First-principles data

[DD-PBE0 on HSE06 geometries] α-quartz silicon dioxide (space group P3₂21, no. 154), P_{Si}-V_{Si} associate, charge 0, spin 1/2, about C1 symmetry, nucleus: Si with 4 O at 1.61 to 1.62 Å, 3.11 Å from the atom with the most spin: net spin within the atom's Voronoi cell = 0.000 electrons
[RPBE] O-doped Σ11 (113)[11̄0] symmetric tilt grain boundary in fcc Ir, 1 solute atom per 0.86 nm² (remark: the same calculation in r2SCAN missed its lab check): minimum segregation energy over all sites, relative to a substitutional site in bulk Ir (negative if bound) = -0.64 eV
[PBE0-D3(BJ)//ωB97X-D3(BJ)] gas-phase silylation RhCp(CO)2 + SiH4 → Rh(SiH3)(CO)2 + CpH (remark: not checked against measurements): enthalpy change from reactants to products at 298 K = 122.0 kJ mol⁻¹
[HSE06 ΔSCF on r2SCAN+rVV10 geometries] Si(100)-(2×1), with one F on each dimer atom, Cl atom (in BCl2; bonded to B; one of 2 alike) of reacted BCl3 (split into BCl2F (with F from the slab, with no bond to the surface) and Cl (on Si)), coverage 0.85 per nm² (remark: not checked against measurements; other products may be lower): Cl 2p3/2 core-electron binding energy shift (ΔCEBE) relative to Cl bound to B in an isolated BCl₃ molecule = -0.77 eV
[RPBE] Mn at the Σ3 (110) twist grain boundary in bcc Mo, one solute atom per 0.84 nm² (remark: only its sign in r2SCAN was checked against measurements): Rice-Wang strengthening energy per solute atom (positive = strengthening, negative = embrittling), solute in its most stable site on either fracture surface = -0.35 eV
[r2SCAN meta-GGA] InGaZnO₄ (amorphous, low density, 5.53 g/cm³), 9 non-hydroxyl O atoms (those within 4 Å of the defect) at interstitial H (charge +1; as a hydroxyl; nearest metals Zn at 2.3 Å, Ga at 2.4 Å, Zn at 2.8 Å, Zn at 2.9 Å and Zn at 3.1 Å) (remark: not checked against measurements; a learned potential made the glass; without the cell's charged background, about 0.2 eV higher per unit of positive charge): mean initial-state chemical shift in O 1s binding energy with respect to the same sites in the defect-free host = 0.15 eV
[ωB97M-V//ωB97X-D3(BJ)] gas-phase dissociation SiF3(dmp) → SiF2(dmp) + F, dmp: 3-dimethylaminopropyl (remark: not checked against measurements): ΔE_diss(0 K) = 6.91 eV
[r2SCAN meta-GGA] In-Ga-Zn oxide (amorphous, 1:3:6 metal atomic ratio), O atom (bonded to 1 Ga and 3 Zn; 3.38 Å from the defect) at interstitial H (charge +1; as a hydroxyl; nearest metals Zn at 2.2 Å, Zn at 2.4 Å, Zn at 2.4 Å, Ga at 2.6 Å and Zn at 2.8 Å) (remark: such values missed their lab check; a learned potential made the glass; includes a lasting rearrangement of the glass): C_Q(¹⁷O) = -2.49 MHz, electric-field-gradient (EFG) asymmetry η = 0.75